[rigid-ion Morse (force field)] SrZrTi2O7 [No. 5]: Hill-averaged shear modulus G_H = 34.87 GPa, Hill-averaged Young's modulus = 95.24 GPa, isotropic Poisson ratio (VRH) = 0.366, speed of sound (longitudinal, polycrystalline) = 6.485 km/s, speed of sound (shear waves, polycrystal) = 2.984 km/s, Debye temperature derived from elastic moduli = 406.8 K
[PET-OMat-S (machine-learned potential)] Hg3Sn2Se5 [No. 139]: Hill-averaged shear modulus G_H = 18.04 GPa, Hill-averaged Young's modulus = 48.39 GPa, C11 = 73.32 GPa, C12 = 40.58 GPa, C13 = 38.32 GPa, C33 = 76.18 GPa
[r2SCAN+D3(BJ)] C7H5P [No. 7]: Hill-averaged shear modulus G_H = 3.60 GPa, Hill-averaged Young's modulus = 9.37 GPa, isotropic Poisson ratio (VRH) = 0.300
[GFN1-xTB (tight binding)] Ga2Al4As5P [No. 156]: Hill-averaged shear modulus G_H = 30.38 GPa, Hill-averaged Young's modulus = 78.80 GPa, C11 = 109.1 GPa, C12 = 48.68 GPa, C13 = 33.85 GPa, C33 = 130.9 GPa
[r²SCAN] CdHg3Zn4Se8 [P3m1]: Hill-averaged shear modulus G_H = 19.38 GPa, Hill-averaged Young's modulus = 52.13 GPa, C11 = 80.08 GPa, C12 = 43.39 GPa, C13 = 38.90 GPa
[rVV10] In2PdHg2Cl8 [No. 12]: Hill-averaged shear modulus G_H = 8.33 GPa, Hill-averaged Young's modulus = 22.03 GPa, isotropic Poisson ratio (VRH) = 0.323
[PET-OMat-S+D3(BJ) (machine-learned potential)] Cs5AgAs2 [No. 166]: Hill-averaged shear modulus G_H = 6.29 GPa, Hill-averaged Young's modulus = 16.56 GPa, C11 = 26.82 GPa, C12 = 14.00 GPa, C13 = 4.80 GPa, C33 = 34.58 GPa
[PET-MAD-S 1.6 (machine-learned potential)] AgPd2Zn [No. 123], relaxed from Cmmm: Hill-averaged shear modulus G_H = 32.68 GPa, Hill-averaged Young's modulus = 90.55 GPa, structural energy difference relative to the Fm-3m form = 5.48 meV atom⁻¹, isotropic Poisson ratio (VRH) = 0.385, speed of sound (longitudinal, polycrystalline) = 4.071 km/s, speed of sound (shear waves, polycrystal) = 1.759 km/s